Simulation summary

An interstitial hydrogen atom paired with a substitutional sulfur atom on the molybdenum site in molybdenum [Im-3m] (108-atom host supercell, defects separated by 2.95 Å, no host atom adjacent to both, 4 molybdenum atoms next to the hydrogen) was studied in r2SCAN (remark: not checked against measurements), where its binding energy (positive if they attract) equals 0.245 eV.

Within r2SCAN, the substitutional-interstitial Ni-O pair (Ni on the Ru site) in ruthenium [P63/mmc] (96-atom host supercell, defects separated by 1.75 Å, no host atom adjacent to both, 3 ruthenium atoms next to the oxygen) (remark: not checked against measurements) is found to have a binding energy (positive if they attract) of 0.745 eV.

The Mg–Mg solute pair (both atoms on Cu lattice sites) in copper [Fm-3m] (4.39 Å pair in a 108-site cell, parent sites 4.37 Å apart, 2 host atoms common to both first shells) was studied in PBEsol on rescaled r2SCAN geometries (remark: the same calculation in r2SCAN missed its lab check on indium's pairs in Cu and Ag), where its binding energy (positive if they attract) equals 0.005 eV.

Within PBEsol on rescaled r2SCAN geometries, interstitial H paired with interstitial N in rhodium [Fm-3m] (3.94 Å pair in a 108-site cell, first shells of 6 Rh for H and 6 Rh for N, 1 host atom common to both) (remark: not checked against measurements) is found to have a binding energy (positive if they attract) of -0.071 eV.

Within RPBE on rescaled r2SCAN geometries, the Mn_Al–F_Al pair (with F off-center) in aluminum [Fm-3m] (108-site cell, d_pair = 4.40 Å, site-to-site distance 4.88 Å, 1 host neighbor in common, CN(F–Al) = 3) (remark: the same calculation in r2SCAN missed its lab check on indium's pairs in Cu and Ag; may include binding to the vacancy beside F; may not be converged with the k-mesh) is found to have a binding energy (positive if they attract) of 0.018 eV.